Computed values

a shorted capacitor of tetragonal (P4mm) PbZr0.5Ti0.5O3 (001) between LaO-ended LaNiO3(001) electrodes, 17 cation planes thick, ending in (Zr,Ti)O2, ordered alloy, cubic perovskite LaNiO3 strained to fit the film, abrupt single-domain model; HSE06 band edges on the r²SCAN+rVV10 line-up (remark: this method missed its lab check; the electrode is strained by up to 5.1%; sensitive to spin; carriers spilled into the film in r2SCAN+rVV10, so barriers and fields reflect a pinned band edge, not the interface); Φn (P pointing away from the interface) 2.02 eV; φBn at the interface where P points from the film into the electrode 0.09 eV; p-type Schottky barrier with polarisation pointing away from the interface 1.55 eV; φBp at the interface where P points from the film into the electrode 3.48 eV
m-ZrO2, F-Ti pair (F(i)–Ti(Zr)), charge -2, spin 1/2, about C1 symmetry, nucleus: Zr with 7 O at 2.03 to 2.33 Å, 3.74 Å from the atom with the most spin; DD-PBE0 on HSE06 geometries (remark: hardly checked against measurements for such a metal; the isotropic part lacks core polarization); Zr-91 spin-dipolar hyperfine constant A_dip (A∥ = A_iso + 2A_dip) -0.66 MHz
gas-phase dissociative electron attachment e⁻ + La(NH2)(NMe2)2 → La(NMe2)2 + NH2⁻; r²SCAN-D4//ωB97X-D3(BJ) (remark: not checked against measurements); thermochemical onset at 0 K 3.24 eV
a shorted capacitor of tetragonal (P4mm) PbTiO3 (001) on SrO-ended SrRuO3(001) and under Pd(001), 17 cation planes thick, ending in TiO2, cubic perovskite SrRuO3 and fcc Pd strained to fit the film, abrupt single-domain model; spin-polarized r²SCAN+rVV10 on geometries relaxed without spin (remark: not checked against measurements); net energy change on reversing the polarization from down to up 0.32 J/m^2
the gas-phase protolysis SiF3NH2 + NH3 → SiF2(NH2)2 + HF; r²SCAN-D4//ωB97X-D3(BJ) (remark: the same calculation in ωB97M-V missed its lab check on activation energies; the saddle lies below the separated products); H(TS) − H(separated reactants) at 298 K on the singlet (S = 0) surface 73.7 kJ/mol
cubic In2O3, Ni substituting for In, S6-symmetric In site, charge -1, 2 unpaired electrons, free-carrier scattering excluded, 1×10²⁰ defects cm⁻³; HSE06 (partly with r²SCAN force constants) + T-matrix and Boltzmann transport (remark: the same calculation in r2SCAN missed its lab check on dopants that give free carriers; the defect's scattering is probably a little low; leaves out scattering by the defect's spin or reorientation); average inverse relaxation time for phonon-defect scattering at 0.5 THz 0.0066 ns⁻¹; average inverse relaxation time for phonon-defect scattering at 1 THz 0.10 ns⁻¹; average inverse relaxation time for phonon-defect scattering at 1.5 THz 0.51 ns⁻¹; average inverse relaxation time for phonon-defect scattering at 2 THz 1.7 ns⁻¹; average inverse relaxation time for phonon-defect scattering at 3 THz 19 ns⁻¹; average inverse relaxation time for phonon-defect scattering at 4 THz 32 ns⁻¹
H abstraction from N2H4* forming NH2NH* and H* on Ir(111) functionalized with 3.1 acac per nm², 1.61 nm² cell, acac: acetylacetonate; harmonic transition-state theory on RPBE//rev-vdW-DF2 (remark: the layer rearranges into a higher form than its reference, and a lower one may exist; the layer has a lower arrangement that the search missed; the barrier may be too high, as the path starts above the reactants' lowest state; the search may have missed a lower arrangement of the layer); log₁₀ of the forward rate constant kf (s⁻¹) at 200 °C 4.2; log₁₀ of the forward rate constant kf (s⁻¹) at 300 °C 5.8; log₁₀ of the forward rate constant kf (s⁻¹) at 400 °C 6.9
ordered Hf0.5Zr0.5O2 (space group Pc), vacancy-La pair (V(O)–La(Hf)), polar orthorhombic phase, Hf and Zr in alternate (001) planes, charge -2, spin 1/2, on the O site with 2 Hf and 1 Zr at a mean 2.11 Å, about C1 symmetry, nucleus: O with 2 Hf at 2.06 to 2.16 Å and 1 Zr at 2.12 Å, 4.78 Å from the atom with the most spin; DD-PBE0 on HSE06 geometries; a_iso(¹⁷O) -7.95 MHz; axial component of the ¹⁷O hyperfine tensor, (A∥ − A_iso)/2 -2.06 MHz; CQ(¹⁷O) 1.15 MHz; Voronoi spin population of the atom 0.025 electrons
Sn diffusion along the coincidence interface of Cu(111) with N-terminated TiN(111), matched at 4:3 surface cells, rotated by 30°, TiN strained by -2.4% and -2.4%; r2SCAN (remark: this method missed its lab check; an idealized interface); Q ∥ [-101] (incl. any defect formation) 1.14 eV; Q ∥ [1-21] (incl. any defect formation) 1.14 eV; minimum activation energy over directions, referenced to bulk diffusion -0.54 eV; Qgb,min − Q_bulk + E_seg -0.58 eV
Si2CN4 (space group Aea2), Ru on Si's site, with chemical potentials relative to the elements of 0 eV for Ru and -2.98 eV for Si; r²SCAN with HSE06 band edges (remark: the host itself is unstable; the chemical potentials are unsure; not checked against measurements); defect formation energy of the +2 charge state for EF at the valence band edge 1.68 eV; defect formation energy of the +1 charge state for EF at the valence band edge 1.86 eV; defect formation energy of the 0 charge state for EF at the valence band edge 3.38 eV; defect formation energy of the -1 charge state for EF at the valence band edge 6.31 eV; defect formation energy of the -2 charge state for EF at the valence band edge 10.80 eV; formation energy for EF in the middle of the band gap 3.38 eV
aqueous [Hf(C6H5O)(OH)3(H2O)2] complex, octahedral, singlet, ligand bound by 1 phenolic O; ligand, in any protonation state: phenolate; ωB97M-V/SMD//B3LYP-D4 with 12 explicit outer waters; intrinsic atomic orbital charge summed over the explicit outer waters -0.04 e
amorphous InGaZnO_x (In/Ga/Zn molar ratio 4/2/3), O atom (bonded to 2 In and 1 Zn; 3.75 Å from the defect) at an O vacancy with one H 3.4 Å away (charge -1; as H on metal; the missing O was bonded to 1 In, 1 Ga and 2 Zn; the metals nearest to the vacant site are In at 1.4 Å, In at 2.1 Å, In at 2.1 Å, Zn at 3.0 Å and Ga at 3.4 Å); r2SCAN (remark: not checked against measurements; a learned potential made the glass; metals trap two of the electrons, and in HSE06 such forms are almost never as stable as charge +1; without the cell's charged background, about 0.2 eV higher per unit of positive charge; with the core hole its sign may differ); O 1s binding energy shift without final-state effects, relative to the O average in the defect-free film -1.08 eV; defect-induced initial-state shift in the O 1s binding energy of the same atom -0.12 eV